Calculated properties

Calculations on GaAlAs2 [Pmm2] with r2SCAN+D4 yield a cell volume per atom of 22.6 Å3/atom.
Calculations on VPbO2 [#166] (uniaxial strain ε = +2% along [11-20]) with DFT-r2SCAN yield a cell volume per atom of 14.5 Å3/atom.
Calculations on Si3C [P3m1] (at 9 GPa) with SOGGA yield a cell volume per atom of 12.5 Å3/atom.
Calculations on HfNbRuZn [I4/mmm] with HISS yield a cell volume per atom of 16.5 Å3/atom.